Simulation summary

[r2SCAN+rVV10] Ba₄Bi₃KO in I4/mcm: distance to the next valence band = 0.10 eV
[r2SCAN] tetragonal potassium azide in I4/mcm: distance to the next valence band = 0.26 eV
[r2SCAN+rVV10] BaBr₆DyRb in P-31c: distance to the next valence band = 0.00 eV
[r2SCAN+rVV10] C₁₄H₁₇N₃ in P-1: distance to the next valence band = 0.04 eV
[r2SCAN+rVV10] Ag₂RbS₄V in Ama2: distance to the next valence band = 0.00 eV
[r2SCAN+rVV10] Bi₂PbSe₂Te₂ in R-3m: distance to the next valence band = 0.79 eV
[r2SCAN] ABW-type LiZnPO₄·H₂O: distance to the next valence band = 0.00 eV
[r2SCAN+rVV10] AuFrPo₂ in P4/mbm: distance to the next valence band = 0.00 eV
[r2SCAN+rVV10] FH₅NO₃P in P-1: distance to the next valence band = 0.03 eV
[r2SCAN+rVV10] C₄H₁₂N₁₄O₂ in P2₁/c: distance to the next valence band = 0.00 eV
[r2SCAN+rVV10] Rb2SrThS4 in P2/m: distance to the next valence band = 0.06 eV
[r2SCAN] As₄La₂O₉ in P-1: distance to the next valence band = 0.09 eV